First-principles data

r²SCAN predicts that PdPtZn2 (#123) has an elastic constant (C11) of 256 GPa, an elastic constant (C12) of 138 GPa, an elastic constant (C13) of 152 GPa, an elastic constant (C33) of 216 GPa, an elastic constant (C44) of 86.6 GPa and an elastic constant (C66) of 91.9 GPa.